initially bare amorphous HfO2, then modified (O replaced by 2 F: 10.0 per nm²), recoil ejection of HfF from the surface, kick along the outward normal to the group HfF as a whole with ligands that it shared with its neighbours, which has 5 Hf-O, 2 Hf-F and 1 F-Hf bonds to the surface and whose Hf lies 3.97 Å below the highest atom, 1.19 nm² cell at 0 K by r2SCAN molecular dynamics (remark: not checked against measurements; a learned potential made the glass) → estimated kinetic energy of outward center-of-mass motion of escaped HfF2O for a recoil of 22.4 eV 2.61 eV, estimated kinetic energy of outward center-of-mass motion of escaped HfF2O for a recoil of 29.37 eV 8.10 eV
α-quartz SiO2(0001) with 9.7 geminal silanols per nm², surface O atom (bonded to H and Si, and to In of the adsorbate; donating an H bond to O; 0.2 Å below the adsorbate-free surface's top heavy atom) beside the adsorbed product of the step O-H* + InMe3 → O-InMe2* + CH4, coverage 0.70 per nm² by r2SCAN+rVV10 (remark: the product may have lower forms) → bonded O–H distance 0.99 angstrom, bonded O–Si distance 1.64 angstrom, bond length between surface O and adsorbate In 2.37 angstrom, H-bond distance between its own H and the accepting O atom 1.68 angstrom